DFT results

crystal	space group	system	theory	remark	result
Nb₈W	I4/mmm	-	DFT (PBEsol)	-	N(E) within ~0.2 eV of EF 1.274 states/eV per atom; G_VRH 30.41 GPa; VRH Young's modulus 86.66 GPa; C11 277.1 GPa; C12 148.4 GPa; C13 151.6 GPa
BaGa₅	-	thin film exposing the (101̄0) face, roughly 8 angstroms thick	rMS-RPBEl	doubtful	N(E) within ~0.2 eV of EF 0.282 states/eV per atom
HfCoGe₂ (1 0 1)	P4/nmm	10.4 Å thick film	GAM	-	N(E) within ~0.2 eV of EF 0.663 states/eV per atom
HfTiS2Se2	P2/m	sheet, 2 layers	rev-vdW-DF2	-	N(E) within ~0.2 eV of EF 0.133 states/eV per atom